MgAl2Se4 (space group #166), atomically thin sheet, layer count 2 by r²SCAN+D4 => electron affinity (EA) 3.3 eV
Cd2HgTe3 (space group #36) by MVS => calculated E_gap 1.9 eV
Hf3Ge (space group #1), Ga incorporated on the Ge sublattice, 1 in every 8 substituted by r²SCAN => energy of substitution 0.8 eV
BaNiCu2 (space group #166) by r²SCAN => N(E) within ~0.2 eV of E_F 0.557 states/eV per atom, Fermi-surface average of v_F 4.668 10⁵ m/s
LaSnSe (space group P4/nmm), (100) surface, 16.7 Å film by BEEF-vdW => calculated E_gap 0.0 eV
FeCo5B2 (space group #4) by PBEsol => E_form -0.2 eV/atom
RbMnP (space group P4/nmm), (100) surface, 13.4 Å film by LDA => N(E) within ~0.2 eV of E_F 0.761 states/eV per atom, spin polarization near the Fermi level -34.22 %, largest on-site spin moment 2.696 μ_B
Cs2TaBr2I4 (space group #12), (1 1 0) slab, film thickness 12.9 Å by HSE06 => workfunction 3.9 eV